DFT results

| Formula | Symmetry | System | Method | Remark | Result |
|---|---|---|---|---|---|
| Co2S25 | P1, triclinic | distant dopant pair | HSE | doubtful: it includes the strain energy of another functional's geometry | pair binding energy (negative = bound) -1.102 eV |
| CNbTi2 | C2/m, monoclinic | (110) face, film thickness 10.3 Å | HSE | - | density of electronic states g(E) within roughly 0.2 eV on either side of the Fermi level 0.629 states/eV per atom |
| GaInSe2 | P3m1, trigonal | Br_Se (site 4 of 4), 1 out of 16 | rev-vdW-DF2 | - | substitution energy E_sub 0.32 eV |
| Co8NbTa2W | P3m1, trigonal | - | GGA-PBEsol | - | density of electronic states g(E) within roughly 0.4 eV on either side of the Fermi level 1.467 states/eV per atom; largest on-site spin moment 0.000 μ_B; spin polarisation of the electronic states near the Fermi level -11.79 % |